Q: What does r²SCAN+rVV10 give for La8P3Se4F (space group R-3m)?
A: The R(450 nm) is 23 %, the R(550 nm) is 13 %, the R(633 nm) is 9 % and the R(650 nm) is 12 %.

Q: What does r²SCAN+rVV10 give for SrMnSb₂ (space group P4/nmm, tetragonal)?
A: The R(450 nm) is 34 %, the R(550 nm) is 32 %, the R(633 nm) is 35 % and the R(650 nm) is 37 %.

Task: estimate the r²SCAN result for CaC₆ (space group P6₃/mmc, hexagonal).
Answer: R(450 nm) 59 %, R(550 nm) 70 %, R(633 nm) 67 % and R(650 nm) 67 %

Task: estimate the r²SCAN result for V₆Mo₅Rh (space group Immm, orthorhombic).
Answer: R(450 nm) 58 %, R(550 nm) 60 %, R(633 nm) 64 % and R(650 nm) 65 %

Task: estimate the r²SCAN result for LaPt (space group Pnma, orthorhombic).
Answer: R(450 nm) 46 %, R(550 nm) 46 %, R(633 nm) 40 % and R(650 nm) 40 %

Q: What does r²SCAN give for TiMoRe (space group Cmcm)?
A: The R(450 nm) is 55 %, the R(550 nm) is 56 %, the R(633 nm) is 59 % and the R(650 nm) is 59 %.

Task: estimate the r²SCAN result for C36 NbZn₂.
Answer: R(450 nm) 48 %, R(550 nm) 54 %, R(633 nm) 55 % and R(650 nm) 56 %

Task: estimate the r²SCAN result for Ti6Co2Ir (space group Immm).
Answer: R(450 nm) 56 %, R(550 nm) 58 %, R(633 nm) 58 % and R(650 nm) 59 %

Task: estimate the r²SCAN+rVV10 result for MgIn₄GeSe₈ (space group R3m, rhombohedral).
Answer: R(450 nm) 30 %, R(550 nm) 32 %, R(633 nm) 30 % and R(650 nm) 30 %

Task: estimate the r²SCAN result for La₂IrAgZn₄ (space group Amm2, orthorhombic).
Answer: R(450 nm) 53 %, R(550 nm) 56 %, R(633 nm) 58 % and R(650 nm) 58 %

Q: What does r²SCAN give for CaZn₄ (space group I4/mmm, tetragonal)?
A: The R(450 nm) is 76 %, the R(550 nm) is 71 %, the R(633 nm) is 72 % and the R(650 nm) is 73 %.

Task: estimate the r²SCAN result for BaAgGa₂Sn (space group Imm2, orthorhombic).
Answer: R(450 nm) 54 %, R(550 nm) 52 %, R(633 nm) 55 % and R(650 nm) 56 %

Task: estimate the r²SCAN result for TiTa₃Mn₂ (space group P4/mmm, tetragonal).
Answer: R(450 nm) 55 %, R(550 nm) 57 %, R(633 nm) 59 % and R(650 nm) 59 %

Q: What does r²SCAN give for Mg8Pt (space group I4/mmm)?
A: The R(450 nm) is 82 %, the R(550 nm) is 82 %, the R(633 nm) is 80 % and the R(650 nm) is 79 %.

Task: estimate the r²SCAN result for CaPd4CuGa2 (space group R-3m).
Answer: R(450 nm) 49 %, R(550 nm) 55 %, R(633 nm) 59 % and R(650 nm) 59 %

Task: estimate the r²SCAN result for NaCuZrTeSe2 (space group Cmcm).
Answer: R(450 nm) 35 %, R(550 nm) 37 %, R(633 nm) 38 % and R(650 nm) 39 %